Computed values

| formula | case | method | remark | In 1s binding energy shift in the initial-state approximation, relative to the In mean in the pristine film [eV] | defect-induced initial-state shift in the In 1s binding energy of the same atom [eV] |
|---|---|---|---|---|---|
| amorphous InGaZnO4 of low density (5.24 g/cm³) | In atom (bonded to 5 O; 3.60 Å from the defect) at an O vacancy holding two H (charge +2; as one H on metal and a hydroxyl; the missing O was bonded to 2 Ga and 1 Zn; nearest metals Ga at 1.9 Å, Ga at 1.9 Å, Zn at 2.6 Å, In at 3.6 Å and Ga at 3.8 Å) | r2SCAN meta-GGA | not checked against measurements; a learned potential made the glass; without the cell's charged background, about 0.2 eV higher per unit of positive charge; with the core hole its sign may differ | 0.10 | -0.23 |